Simulation summary

Crystal, Symmetry, Theory, Remark, Elastic constant C13 [GPa], Elastic constant C33 [GPa], Elastic constant C44 [GPa], Largest spin moment on one atom [μB], Poisson's ratio (Hill average), Longitudinal speed of sound in a polycrystal [km/s]
Fe2MoNSc, No. 123, PBEsol, not the ground state, 118.5, 460.9, 67.11, 1.769, 0.337, 6.337